Simulation summary

crystal & symmetry & case & theory & result \\
\hline
NbP & I41md & +1.6% biaxial strain in the (001) plane & r2SCAN & strain energy per atom 9.320 meV per atom; mean in-plane stress σ_∥ (positive = tensile) 5.908 GPa \\
tetragonal RuTiSr2O6 & P4/mmm & +0.8% biaxial strain in the (001) plane & PET-OMat-S (machine-learned potential) & strain energy per atom 1.559 meV per atom; mean in-plane stress σ_∥ (positive = tensile) 2.486 GPa \\
ferroelectric lithium metatantalate & R3c & -0.75% uniaxial strain along [11-20] & PET-MAD-S 1.6+D3(BJ) (machine-learned potential) & strain energy per atom 0.395 meV per atom; axial stress under uniaxial loading (tensile positive) -1.615 GPa \\
hexagonal GaInO3 & - & +0.5% uniaxial strain along [0001] & SevenNet-0 (machine-learned potential) & strain energy per atom 0.161 meV per atom; axial stress under uniaxial loading (tensile positive) 0.866 GPa \\